bare Si(111), with adatoms and rest atoms (2×2), surface Si atom (bonded to 3 Si, and to Hf of the adsorbate; 0.3 Å above the adsorbate-free surface's top heavy atom) beside reacted HfCl4 (split into Cl3Hf (on Si) and Cl (on Si)), at a coverage of 0.65/nm²
functional: r2SCAN+rVV10
remark: the real surface's full reconstruction is left out; other products may be lower
shortest Si–Si bond length: 2.45 Å
d$_{max}$(Si–Si): 2.58 Å
surface–adsorbate Si–Hf bond length: 2.72 Å